Relaxed structures from a DFT study of these cases:
- the In-Mn pair (In on Ag's site and Mn on Ag's site) in Ag (Fm-3m); 108-site supercell
- In on Ag's site in Ag (Fm-3m); 108-site supercell
- Mn on Ag's site in Ag (Fm-3m); 108-site supercell

They can include metastable forms, forms that only their symmetry keeps from distorting, and reference structures, such as a clean host or a free molecule. Many lattices were held, and may come from another functional. Learned potentials proposed many of the starting structures, and made any amorphous part.

A supercell with Mn in place of Ag (107 Ag and 1 Mn atoms, net moment 4.9 μB), relaxed in r2SCAN:
108
Lattice="0 -12.3201 0 -12.3201 0 0 0 0 -12.3201" pbc="T T T"
Ag 0 -12.308 -12.308
Ag -10.278 -10.267 -12.308
Ag -2.042 -10.267 -12.308
Ag 0 -8.225 -12.308
Ag -10.278 -12.308 -10.267
Ag -2.042 -12.308 -10.267
Ag -8.213 -10.267 -10.267
Ag -4.107 -10.267 -10.267
Mn 0 -10.267 -10.267
Ag -10.278 -8.225 -10.267
Ag -6.16 -8.213 -10.267
Ag -2.042 -8.225 -10.267
Ag -8.214 -6.16 -10.267
Ag -4.107 -6.16 -10.267
Ag 0 -6.159 -10.267
Ag -10.267 -4.107 -10.267
Ag -6.16 -4.107 -10.267
Ag -2.054 -4.107 -10.267
Ag -8.214 -2.053 -10.267
Ag -4.107 -2.053 -10.267
Ag 0 -2.054 -10.267
Ag -6.16 0 -10.267
Ag 0 -12.308 -8.225
Ag -10.278 -10.267 -8.225
Ag -6.16 -10.267 -8.213
Ag -2.042 -10.267 -8.225
Ag -8.215 -8.214 -8.214
Ag -4.105 -8.214 -8.214
Ag 0 -8.225 -8.225
Ag -10.267 -6.162 -8.214
Ag -6.16 -6.16 -8.214
Ag -2.053 -6.162 -8.214
Ag -8.213 -4.107 -8.214
Ag -4.107 -4.107 -8.214
Ag 0 -4.107 -8.213
Ag -10.267 -2.051 -8.214
Ag -6.16 -2.054 -8.214
Ag -2.053 -2.051 -8.214
Ag -8.215 0.001 -8.214
Ag -4.105 0.001 -8.214
Ag -8.214 -10.267 -6.16
Ag -4.107 -10.267 -6.16
Ag 0 -10.267 -6.159
Ag -10.267 -8.214 -6.162
Ag -6.16 -8.214 -6.16
Ag -2.053 -8.214 -6.162
Ag -8.214 -6.16 -6.16
Ag -4.107 -6.16 -6.16
Ag 0 -6.16 -6.16
Ag -10.267 -4.107 -6.16
Ag -6.16 -4.107 -6.16
Ag -2.053 -4.107 -6.16
Ag -8.214 -2.053 -6.16
Ag -4.107 -2.053 -6.16
Ag 0 -2.053 -6.16
Ag -10.267 0.001 -6.162
Ag -6.16 0 -6.16
Ag -2.053 0.001 -6.162
Ag -10.267 -10.267 -4.107
Ag -6.16 -10.267 -4.107
Ag -2.054 -10.267 -4.107
Ag -8.213 -8.214 -4.107
Ag -4.107 -8.214 -4.107
Ag 0 -8.213 -4.107
Ag -10.267 -6.16 -4.107
Ag -6.16 -6.16 -4.107
Ag -2.053 -6.16 -4.107
Ag -8.214 -4.107 -4.107
Ag -4.106 -4.107 -4.107
Ag 0 -4.107 -4.107
Ag -10.267 -2.054 -4.107
Ag -6.16 -2.053 -4.107
Ag -2.053 -2.054 -4.107
Ag -8.213 0 -4.107
Ag -4.107 0 -4.107
Ag 0 0 -4.107
Ag -8.214 -10.267 -2.053
Ag -4.107 -10.267 -2.053
Ag 0 -10.267 -2.054
Ag -10.267 -8.214 -2.051
Ag -6.16 -8.214 -2.054
Ag -2.053 -8.214 -2.051
Ag -8.214 -6.16 -2.053
Ag -4.107 -6.16 -2.053
Ag 0 -6.16 -2.053
Ag -10.267 -4.107 -2.054
Ag -6.16 -4.107 -2.053
Ag -2.053 -4.107 -2.054
Ag -8.214 -2.053 -2.053
Ag -4.107 -2.053 -2.053
Ag 0 -2.053 -2.053
Ag -10.267 0.001 -2.051
Ag -6.16 0 -2.054
Ag -2.053 0.001 -2.051
Ag -6.16 -10.267 0
Ag -8.215 -8.214 0.001
Ag -4.105 -8.214 0.001
Ag -10.267 -6.162 0.001
Ag -6.16 -6.16 0
Ag -2.053 -6.162 0.001
Ag -8.213 -4.107 0
Ag -4.107 -4.107 0
Ag 0 -4.107 0
Ag -10.267 -2.051 0.001
Ag -6.16 -2.054 0
Ag -2.053 -2.051 0.001
Ag -8.215 0.001 0.001
Ag -4.105 0.001 0.001

A supercell with In in place of Ag and Mn in place of Ag (106 Ag, 1 In and 1 Mn atoms, net moment 4.7 μB), relaxed in r2SCAN:
108
Lattice="0 -12.3201 0 -12.3201 0 0 0 0 -12.3201" pbc="T T T"
Ag -10.264 -2.047 -12.312
Ag -8.219 -0.003 -12.312
Ag -8.211 -10.278 -10.267
Ag -4.114 -10.266 -10.267
In -0.012 -10.255 -10.267
Ag -10.247 -8.19 -10.267
Ag -6.157 -8.209 -10.267
Ag -2.068 -8.198 -10.267
Ag -8.204 -6.158 -10.267
Ag -4.107 -6.16 -10.267
Ag 0 -6.153 -10.267
Ag -10.259 -4.112 -10.267
Ag -6.156 -4.11 -10.267
Ag -2.057 -4.11 -10.267
Ag -12.309 -2.055 -10.267
Ag -8.215 -2.052 -10.267
Ag -4.109 -2.062 -10.267
Mn -10.229 -0.038 -10.267
Ag -6.155 -0.008 -10.267
Ag -2.077 -0.02 -10.267
Ag -10.251 -10.28 -8.214
Ag -6.158 -10.268 -8.206
Ag -2.073 -10.266 -8.189
Ag -8.209 -8.213 -8.21
Ag -4.11 -8.208 -8.208
Ag 0 -8.194 -8.189
Ag -10.261 -6.158 -8.207
Ag -6.159 -6.158 -8.212
Ag -2.058 -6.157 -8.208
Ag -8.21 -4.106 -8.213
Ag -4.109 -4.108 -8.212
Ag 0.001 -4.108 -8.206
Ag -6.161 -2.057 -8.213
Ag -2.053 -2.058 -8.21
Ag -10.264 -2.047 -8.221
Ag -12.307 -0.016 -8.214
Ag -8.219 -0.003 -8.221
Ag -4.109 -0.005 -8.207
Ag -8.21 -10.267 -6.159
Ag -4.113 -10.267 -6.152
Ag -10.262 -8.211 -6.158
Ag -6.161 -8.212 -6.156
Ag -2.059 -8.208 -6.152
Ag -8.21 -6.157 -6.157
Ag -4.111 -6.156 -6.157
Ag 0 -6.154 -6.152
Ag -10.264 -4.106 -6.157
Ag -6.161 -4.105 -6.16
Ag -2.055 -4.105 -6.156
Ag -8.212 -2.055 -6.162
Ag -4.109 -2.056 -6.157
Ag 0.001 -2.056 -6.159
Ag -10.264 -0.003 -6.156
Ag -6.161 -0.003 -6.157
Ag -2.055 -0.004 -6.158
Ag 0 -10.267 -6.149
Ag -10.259 -10.266 -4.107
Ag -6.162 -10.267 -4.107
Ag -2.062 -10.268 -4.107
Ag -8.211 -8.211 -4.107
Ag -4.113 -8.21 -4.107
Ag 0.001 -8.204 -4.107
Ag -10.263 -6.156 -4.107
Ag -6.162 -6.156 -4.107
Ag -2.057 -6.153 -4.107
Ag -8.213 -4.105 -4.107
Ag -4.11 -4.104 -4.107
Ag 0.001 -4.104 -4.107
Ag -10.265 -2.056 -4.107
Ag -6.162 -2.054 -4.107
Ag -2.055 -2.056 -4.107
Ag -8.21 -0.002 -4.107
Ag -4.111 -0.003 -4.107
Ag 0 -0.007 -4.107
Ag -8.21 -10.267 -2.054
Ag -4.113 -10.267 -2.061
Ag 0 -10.267 -2.064
Ag -10.262 -8.211 -2.056
Ag -6.161 -8.212 -2.057
Ag -2.059 -8.208 -2.061
Ag -8.21 -6.157 -2.057
Ag -4.111 -6.156 -2.057
Ag 0 -6.154 -2.061
Ag -10.264 -4.106 -2.056
Ag -6.161 -4.105 -2.053
Ag -2.055 -4.105 -2.057
Ag -8.212 -2.055 -2.051
Ag -4.109 -2.056 -2.057
Ag 0.001 -2.056 -2.054
Ag -10.264 -0.003 -2.057
Ag -6.161 -0.003 -2.056
Ag -2.055 -0.004 -2.056
Ag -10.251 -10.28 0.001
Ag -6.158 -10.268 -0.007
Ag -2.073 -10.266 -0.025
Ag -8.209 -8.213 -0.003
Ag -4.11 -8.208 -0.006
Ag 0 -8.194 -0.025
Ag -10.261 -6.158 -0.006
Ag -6.159 -6.158 -0.002
Ag -2.058 -6.157 -0.006
Ag -8.21 -4.106 0
Ag -4.109 -4.108 -0.002
Ag 0.001 -4.108 -0.007
Ag -6.161 -2.057 0
Ag -2.053 -2.058 -0.003
Ag -12.307 -0.016 0.001
Ag -4.109 -0.005 -0.006

A supercell with In in place of Ag and Mn in place of Ag (106 Ag, 1 In and 1 Mn atoms, net moment 4.8 μB), relaxed in r2SCAN:
108
Lattice="0 -12.3201 0 -12.3201 0 0 0 0 -12.3201" pbc="T T T"
Ag -4.11 -12.312 -12.312
Ag -6.15 -10.267 -12.315
Ag -4.11 -8.221 -12.312
Ag -6.15 -12.315 -10.267
In -12.319 -10.267 -10.267
Ag -8.207 -10.267 -10.267
Mn -4.107 -10.267 -10.267
Ag -10.253 -8.193 -10.267
Ag -6.15 -8.219 -10.267
Ag -2.08 -8.204 -10.267
Ag -8.21 -6.157 -10.267
Ag -4.113 -6.153 -10.267
Ag 0 -6.146 -10.267
Ag -10.259 -4.107 -10.267
Ag -6.165 -4.107 -10.267
Ag -2.061 -4.107 -10.267
Ag -8.21 -2.056 -10.267
Ag -4.113 -2.061 -10.267
Ag 0 -2.067 -10.267
Ag -10.253 -0.021 -10.267
Ag -2.08 -0.009 -10.267
Ag -4.11 -12.312 -8.221
Ag -10.253 -10.267 -8.193
Ag -6.15 -10.267 -8.219
Ag -2.08 -10.267 -8.204
Ag -8.21 -8.211 -8.211
Ag -4.11 -8.221 -8.221
Ag -0.001 -8.193 -8.193
Ag -10.262 -6.154 -8.208
Ag -6.161 -6.16 -8.212
Ag -2.057 -6.157 -8.209
Ag -12.319 -4.107 -8.205
Ag -8.21 -4.107 -8.211
Ag -4.112 -4.107 -8.21
Ag -10.262 -2.059 -8.208
Ag -6.161 -2.054 -8.212
Ag -2.057 -2.057 -8.209
Ag -8.21 -0.003 -8.211
Ag -0.001 -0.02 -8.193
Ag -8.21 -10.267 -6.157
Ag -4.113 -10.267 -6.153
Ag -10.262 -8.208 -6.154
Ag -6.161 -8.212 -6.16
Ag -2.057 -8.209 -6.157
Ag -12.318 -6.154 -6.154
Ag -8.209 -6.157 -6.157
Ag -4.11 -6.158 -6.158
Ag -10.262 -4.107 -6.155
Ag -6.159 -4.107 -6.159
Ag -2.055 -4.107 -6.155
Ag -12.318 -2.06 -6.154
Ag -8.209 -2.056 -6.157
Ag -4.11 -2.055 -6.158
Ag -10.262 -0.006 -6.154
Ag -6.161 -0.001 -6.16
Ag -2.057 -0.005 -6.157
Ag 0 -10.267 -6.146
Ag -10.259 -10.267 -4.107
Ag -6.165 -10.267 -4.107
Ag -2.061 -10.267 -4.107
Ag -12.319 -8.205 -4.107
Ag -8.21 -8.211 -4.107
Ag -4.112 -8.21 -4.107
Ag -10.262 -6.155 -4.107
Ag -6.159 -6.159 -4.107
Ag -2.055 -6.155 -4.107
Ag -12.318 -4.107 -4.107
Ag -8.207 -4.107 -4.107
Ag -4.107 -4.107 -4.107
Ag -10.262 -2.058 -4.107
Ag -6.159 -2.055 -4.107
Ag -2.055 -2.058 -4.107
Ag -12.319 -0.009 -4.107
Ag -8.21 -0.002 -4.107
Ag -4.112 -0.003 -4.107
Ag -8.21 -10.267 -2.056
Ag -4.113 -10.267 -2.061
Ag 0 -10.267 -2.067
Ag -10.262 -8.208 -2.059
Ag -6.161 -8.212 -2.054
Ag -2.057 -8.209 -2.057
Ag -12.318 -6.154 -2.06
Ag -8.209 -6.157 -2.056
Ag -4.11 -6.158 -2.055
Ag -10.262 -4.107 -2.058
Ag -6.159 -4.107 -2.055
Ag -2.055 -4.107 -2.058
Ag -12.318 -2.06 -2.06
Ag -8.209 -2.056 -2.056
Ag -4.11 -2.055 -2.055
Ag -10.262 -0.006 -2.059
Ag -6.161 -0.001 -2.054
Ag -2.057 -0.005 -2.057
Ag -10.253 -10.267 -0.021
Ag -2.08 -10.267 -0.009
Ag -8.21 -8.211 -0.003
Ag -0.001 -8.193 -0.02
Ag -10.262 -6.154 -0.006
Ag -6.161 -6.16 -0.001
Ag -2.057 -6.157 -0.005
Ag -12.319 -4.107 -0.009
Ag -8.21 -4.107 -0.002
Ag -4.112 -4.107 -0.003
Ag -10.262 -2.059 -0.006
Ag -6.161 -2.054 -0.001
Ag -2.057 -2.057 -0.005
Ag -8.21 -0.003 -0.003
Ag -0.001 -0.02 -0.02

A supercell with In in place of Ag and Mn in place of Ag (106 Ag, 1 In and 1 Mn atoms, net moment 4.8 μB), relaxed in r2SCAN:
108
Lattice="0 -12.3201 0 -12.3201 0 0 0 0 -12.3201" pbc="T T T"
Ag -8.201 -10.267 -10.27
Ag -4.119 -10.265 -10.266
In -0.003 -10.264 -10.268
Ag -10.249 -8.197 -10.267
Ag -6.16 -8.204 -10.266
Ag -2.074 -8.192 -10.265
Ag -8.21 -6.155 -10.266
Ag -4.115 -6.152 -10.265
Ag -0.002 -6.148 -10.266
Ag -10.261 -4.108 -10.268
Ag -6.162 -4.104 -10.267
Ag -2.063 -4.107 -10.266
Ag -8.209 -2.057 -10.27
Ag -4.111 -2.056 -10.266
Ag 0 -2.066 -10.27
Ag -10.247 -0.02 -10.267
Ag -6.159 -0.006 -10.268
Ag -2.07 -0.018 -10.267
Ag -10.248 -10.264 -8.198
Ag -6.16 -10.264 -8.205
Ag -2.075 -10.264 -8.195
Ag -8.21 -8.207 -8.209
Ag -4.113 -8.206 -8.207
Ag -0.003 -8.192 -8.195
Ag -10.265 -6.157 -8.21
Ag -6.163 -6.153 -8.209
Ag -2.061 -6.154 -8.207
Ag -8.212 -4.106 -8.212
Ag -4.114 -4.104 -8.209
Ag -0.002 -4.107 -8.205
Ag -10.264 -2.059 -8.211
Ag -6.16 -2.055 -8.212
Ag -2.06 -2.057 -8.209
Ag -8.208 -0.003 -8.211
Ag -4.11 -0.002 -8.21
Ag -0.003 -0.018 -8.198
Ag -8.209 -10.267 -6.154
Ag -4.111 -10.265 -6.155
Ag 0 -10.267 -6.151
Ag -10.264 -8.211 -6.158
Ag -6.161 -8.211 -6.153
Ag -2.059 -8.208 -6.155
Ag -8.213 -6.157 -6.157
Ag -4.112 -6.155 -6.152
Ag -0.002 -6.156 -6.155
Ag -10.267 -4.108 -6.157
Ag -6.163 -4.104 -6.157
Ag -2.056 -4.106 -6.153
Ag -8.212 -2.055 -6.157
Ag -4.109 -2.053 -6.157
Ag 0 -2.058 -6.154
Ag -10.263 -0.004 -6.161
Ag -6.159 0 -6.157
Ag -2.056 -0.003 -6.158
Ag -10.258 -10.281 -4.1
Ag -6.16 -10.267 -4.106
Ag -2.056 -10.267 -4.106
Ag -8.211 -8.216 -4.106
Ag -4.11 -8.211 -4.104
Ag 0.001 -8.211 -4.106
Ag -10.266 -6.16 -4.108
Ag -6.162 -6.158 -4.104
Ag -2.056 -6.157 -4.104
Ag -8.214 -4.106 -4.107
Ag -4.109 -4.105 -4.104
Ag 0.001 -4.107 -4.106
Ag -6.161 -2.053 -4.107
Ag -2.051 -2.056 -4.106
Ag -10.264 -2.049 -4.099
Ag -12.305 -0.009 -4.1
Ag -8.218 -0.003 -4.099
Ag -4.107 -0.001 -4.108
Ag -12.305 -10.282 -2.065
Ag -8.218 -10.281 -2.06
Ag -4.108 -10.266 -2.057
Ag -10.262 -8.211 -2.058
Ag -6.16 -8.213 -2.056
Ag -2.056 -8.211 -2.056
Ag -8.211 -6.16 -2.056
Ag -4.11 -6.157 -2.055
Ag 0 -6.158 -2.057
Ag -10.265 -4.112 -2.057
Ag -6.161 -4.106 -2.054
Ag -2.053 -4.107 -2.056
Ag -4.107 -2.056 -2.056
Ag -12.305 -2.049 -2.06
Ag -8.219 -2.047 -2.057
Mn -10.249 -0.018 -2.065
Ag -6.155 -0.002 -2.057
Ag -2.056 -0.005 -2.058
Ag -10.248 -10.283 -0.033
Ag -6.159 -10.268 -0.008
Ag -2.068 -10.266 -0.017
Ag -8.21 -8.214 -0.004
Ag -4.111 -8.208 -0.004
Ag 0 -8.198 -0.017
Ag -10.263 -6.16 -0.003
Ag -6.161 -6.156 -0.002
Ag -2.059 -6.156 -0.004
Ag -8.212 -4.106 -0.002
Ag -4.111 -4.106 -0.002
Ag 0.001 -4.107 -0.008
Ag -6.161 -2.055 -0.002
Ag -2.053 -2.057 -0.004
Ag -10.261 -2.048 -0.017
Ag -12.304 -0.019 -0.033
Ag -8.218 -0.006 -0.017
Ag -4.107 -0.003 -0.003
